DFT results

Q: What does PET-OMat-S (machine-learned potential) give for a neutral Ni-on-Ti antisite defect in TiNi3Si4 (No. 6) (32-atom supercell, elemental reference states)?
A: The formation energy is -0.30 eV.

Task: estimate the SevenNet-0 (machine-learned potential) result for the (110) face of Ta5W4Ru (No. 123) (9.0 Å thick layer).
Answer: surface energy 2.69 J/m2

Q: What does r2SCAN+SOC give for Pd replacing Pt in Pt2Cu5Ge (No. 55) (1 of 8 replaced)?
A: The substitution energy is 0.07 eV.

Task: estimate the TASK result for Pb2SnS3 (No. 71).
Answer: calculated band gap 0.87 eV

Q: What does r2SCAN give for the (11-20) face of V2CS (No. 166) (4.6 Å thick layer)?
A: The work function is 4.21 eV.

Task: estimate the HSE06 result for Ni substituting for As in AsNbO4 (P-1) (1 in 6) (remark: doubtful: this method may have relaxed the cell to another structure than the given one).
Answer: calculated widest gap near the Fermi level 1.652 eV and calculated gap between filled and empty levels 1.239 eV

Q: What does HISS give for the (010) face of Ti4Mo (No. 11) (8.7 Å thick layer)?
A: The calculated band gap is 0.00 eV.

Q: What does AM05 give for a neutral Sn vacancy (site 2 of 3) in La2Pd3InSn4 (P-4m2) (30-atom cell, from the pure elements) (remark: doubtful: it includes the strain energy of another functional's geometry)?
A: The formation energy is 2.29 eV.

Q: What does r2SCAN give for Sc3GaN4 (No. 12)?
A: The lattice constant a is 10.35 Å, the lattice constant b is 3.135 Å and the lattice constant c is 5.457 Å.

Q: What does r2SCAN give for the (100) face of Co6Pd (No. 139) (3.8 Å thick layer)?
A: The net magnetic moment is 1.76 μB/atom.

Task: estimate the MS-PBEl result for the (010) surface of HfPdSb (Pnma) (8.7 Å film).
Answer: density of states within about 0.2 eV of the Fermi level 0.611 states/eV per atom

Q: What does HSE06 give for MnPt3Sb8 (No. 148) (remark: not the ground state)?
A: The density of states within about 0.4 eV of the Fermi level is 0.142 states/eV per atom, the spin polarisation near the Fermi level is 14.07 % and the largest spin moment on one atom is 3.695 μB.

Task: estimate the HSE06 result for a (10-10) surface slab of chromium monogermanide (CrGe) (thickness of about 12 Å, with substitution of the outermost Ge by Ga).
Answer: density of states within about 0.2 eV of the Fermi level 0.384 states/eV per atom

Q: What does r2SCAN+SOC give for a neutral native Pd interstitial in SrPd2Bi (No. 166) (32-atom supercell, elemental reference states) (remark: doubtful: it includes the strain energy of another functional's geometry)?
A: The formation energy is -0.23 eV.

Task: estimate the r2SCAN+SOC result for La5P4As (No. 71) (remark: doubtful: it includes the strain energy of another functional's geometry).
Answer: formation energy -1.83 eV/atom

Task: estimate the HISS result for the (10-10) surface of Rh2Al3 (P-3m1) (10.8 Å film) (remark: doubtful).
Answer: density of states within about 0.2 eV of the Fermi level 0.345 states/eV per atom